Computed values

[r2SCAN on HSE06 geometries] β-Ga₂O₃, Rh-on-Ga substitution, charge +2, spin 1, on the Ga site with 6 O at a mean 2.00 Å, about Cs symmetry, nucleus: Ga with 4 O at 1.81 to 1.91 Å, 3.38 Å from the atom with the most spin, mean of 2 alike: ⁶⁹Ga quadrupole coupling constant = 29.7 MHz, spin density integrated over the atom's Voronoi cell = 0.001 electrons
[DFT-HSE06] wurtzite GaN (space group P63mc), Cr on Ga's site, charge -1, spin 2, about C3v symmetry, nucleus: Ga with 4 N at 1.89 to 1.96 Å, 3.2 Å from the atom with the most spin, mean of 6 alike: ⁶⁹Ga quadrupole coupling constant = -14.3 MHz, asymmetry parameter of the electric-field-gradient (EFG) tensor = 0.20, spin density integrated over the atom's Voronoi cell = 0.016 electrons, s-projected spin magnetization within the atom's PAW sphere = 0.003 electrons, Np↑ − Np↓ in the atom's PAW sphere = 0.004 electrons, d-projected spin magnetization within the atom's PAW sphere = 0.004 electrons
[r2SCAN on HSE06 geometries] indium gallium zinc oxide InGaZnO₄ (space group P2/m, #10), W-on-In substitution, Ga and Zn ordered in rows, charge +2, spin 1/2, on the In site with 6 O at a mean 2.19 Å, about Ci symmetry, nucleus: Ga with 5 O at 1.86 to 2.11 Å, 3.64 Å from the atom with the most spin, mean of 2 alike (remark: sensitive to the k-mesh): ⁶⁹Ga quadrupole coupling constant = 20.6 MHz, spin density integrated over the atom's Voronoi cell = 0.003 electrons